Simulation summary

crystal; system; functional; ionization potential [eV]
PbFCl-type FISr; nanosheet, N = 2 layers; r²SCAN+D4+SOC; 6.69